Calculated properties

Crystal & Space group & Method & Result \\
\hline
BaPb$_2$ & P$\bar{3}$m1 & r2SCAN+rVV10 & D$_{calc}$ 8.23 g/cm^3; energy above the lowest-energy combination of other phases -20 meV atom⁻¹; cohesive energy per atom 3.45 eV atom⁻¹; total DOS at the Fermi energy 0.02 per eV per atom \\
CoPtGa$_2$O$_6$ & C2/c & r2SCAN+U & D$_{calc}$ 7.34 g/cm^3; energy above the lowest-energy combination of other phases 53 meV atom⁻¹ \\
Ag$_{12}$Au$_4$Te$_7$Se & P1 & r²SCAN & D$_{calc}$ 9.00 g/cm^3; energy above the lowest-energy combination of other phases 22 meV atom⁻¹; cohesive energy per atom 2.85 eV atom⁻¹ \\
HfSbSiSe$_6$ & P$\bar{1}$ & r2SCAN+rVV10 & D$_{calc}$ 5.50 g/cm^3; energy above the lowest-energy combination of other phases 63 meV atom⁻¹; cohesive energy per atom 4.09 eV atom⁻¹ \\
Zn3InAlN4 & Pna21 & r²SCAN & D$_{calc}$ 5.95 g/cm^3; energy above the lowest-energy combination of other phases 51 meV atom⁻¹; cohesive energy per atom 3.64 eV atom⁻¹ \\
TcClF$_3$ & P6$_3$/m & r2SCAN+rVV10 & D$_{calc}$ 3.74 g/cm^3; energy above the lowest-energy combination of other phases 23 meV atom⁻¹; cohesive energy per atom 4.15 eV atom⁻¹ \\
CdGa$_2$ZrO$_6$ & C2/c & r²SCAN & D$_{calc}$ 5.74 g/cm^3; cohesive energy per atom 5.33 eV atom⁻¹ \\
ZnGaSe$_2$ & Pnnm & r2SCAN+rVV10 & D$_{calc}$ 5.05 g/cm^3; energy above the lowest-energy combination of other phases 80 meV atom⁻¹; cohesive energy per atom 3.20 eV atom⁻¹ \\
Al$_4$As$_2$Se$_3$ & I4$_1$/amd & r2SCAN+rVV10 & D$_{calc}$ 3.79 g/cm^3; energy above the lowest-energy combination of other phases 21 meV atom⁻¹; cohesive energy per atom 4.05 eV atom⁻¹ \\
SrInRhO$_4$ & P2$_1$/m & r²SCAN & D$_{calc}$ 6.11 g/cm^3; cohesive energy per atom 4.90 eV atom⁻¹ \\
Ni$_2$Mn$_3$O$_8$ & C2/m & r²SCAN & D$_{calc}$ 5.37 g/cm^3; energy above the lowest-energy combination of other phases 34 meV atom⁻¹; cohesive energy per atom 4.98 eV atom⁻¹ \\
SiP$_2$N$_4$S & P$\bar{1}$ & r²SCAN & D$_{calc}$ 2.63 g/cm^3; energy above the lowest-energy combination of other phases 35 meV atom⁻¹; cohesive energy per atom 4.80 eV atom⁻¹ \\